Calculated properties

compound	space group	case	theory	remark	result	lab value
Bi₃Pt₂	P6₃/mmc	-	r2SCAN	-	shear modulus 22 GPa; Young's modulus 63 GPa	-
alpha-Fe₂O₃	R3̄c	-	r2SCAN	-	density 5.32 g/cm³; cohesive energy 5.26 eV/atom	density = 5.3 g/cm³ (haematite, specific gravity), cohesive energy = 4.97 eV per atom (rhombohedral, atomization enthalpy at 298 K, thermochemical cycle)
(010)-oriented Mn₂O₅Sr₂ surface	Pbam	-	r2SCAN	with the H2O split	adsorption energy of H2O on a metal or metalloid ion -1.54 eV; adsorption energy of H2O on a metal or metalloid ion less that of NH3 -0.75 eV	-
K2NiF4-type Ca₂GeO₄	-	-	r2SCAN	-	depth of the self-trapped hole's level 1.98 eV; hole self-trapping energy 0.519 eV	-
Ti2V4O9	C2/c	(10-1) surface	r2SCAN+U+rVV10	-	surface energy 1.62 J/m²	-
GeMn₆Si	C2/m	-	r2SCAN	-	density 6.75 g/cm³; energy above competing phases 42 meV/atom; cohesive energy 3.67 eV/atom; states at Fermi level 0.61 per eV per atom	-
LaNiSi2	Cmcm	(111) surface, no spin	r2SCAN	-	surface energy 1.32 J/m²	-
GeSnTb	Cmcm	-	r2SCAN+rVV10	-	volume 23.5 Å³ per atom	-
rock-salt FK	-	-	r2SCAN+rVV10	-	magnetic moment 0.00 μB per atom	-
AuO₃₂Sn₈W₇	P1	-	r2SCAN	-	shear modulus 41 GPa; Young's modulus 102 GPa	-
(310)-oriented Hf₄N₄Ti surface	I4/m	-	r2SCAN	-	work function 2.69 eV	-
(105)-oriented CTaV₃ surface	Pnma	-	PBEsol	-	surface energy 3.11 J/m²	-
BaBe₃O₄	P6̄2c	-	an optimally tuned hybrid (PBE-based, with a spin-orbit correction)	-	theoretical excess of the least direct gap over the band gap, by the optimally tuned hybrid 0.07 eV	-
Sr4RhSn11O16	P1	-	r2SCAN	the magnetic order is undecided	largest atomic moment 0.59 μB; magnetisation 0.02 T; lead of parallel spins over the best other order -1 meV per magnetic atom	-
O₆Sc₃V	Ia3̄	-	r2SCAN+rVV10	-	volume 11.4 Å³ per atom	-
(112̄0)-oriented Au₂Nb surface	P6/mmm	-	r2SCAN	-	surface energy 1.90 J/m²	-
Ti2CoNi	P4/mmm	-	PBEsol	-	density 6.87 g/cm³; energy above competing phases 31 meV/atom; states at Fermi level 1.21 per eV per atom	-
O₃₉Sr₁₆V₁₂	P1̄	-	r2SCAN+U	-	shear modulus 86 GPa; Young's modulus 215 GPa	-
O₈Rb₂W	P2₁/c	-	r2SCAN+rVV10, averaged at 300 K	-	mean hole mass 20.21 mₑ	-
KSr2BiF8	I4/mmm	(110) surface	r2SCAN	-	surface energy 0.49 J/m²	-
HIK₂S	P2₁/m	-	r2SCAN+rVV10	-	density 2.59 g/cm³; energy above competing phases 5 meV/atom; cohesive energy 2.97 eV/atom	-
AuNSc₃	Imma	-	r2SCAN	-	formation energy -1.33 eV per atom	-
hexagonal perovskite Ba₅O₁₅Ta₄	-	-	the study of doping limits (r2SCAN, against HSE06's band edges)	-	n-type doping limit below the conduction-band bottom 0.07 eV; p-type doping limit above the valence-band top 1.29 eV	-
(100)-oriented Si₃Sr₂Zn₅ surface	P4mm	-	r2SCAN	-	surface energy 0.99 J/m²	-